Computed values

[GGA-PBEsol] anatase-type ZrO2: lowest optical phonon at the zone centre (negative if imaginary) = 128.2 cm⁻¹, mean electronic relative permittivity = 4.477, long-wavelength refractive index (mean over directions) = 2.116, birefringence (extraordinary less ordinary index) = -0.048 [observed: ZrO2 (baddeleyite, P21/c): size of the birefringence 0.07 (single crystal, at 589 nm); ZrO2 (phase not stated): electronic permittivity 4.8 (refractive index squared), refractive index 2.2 (mean index)]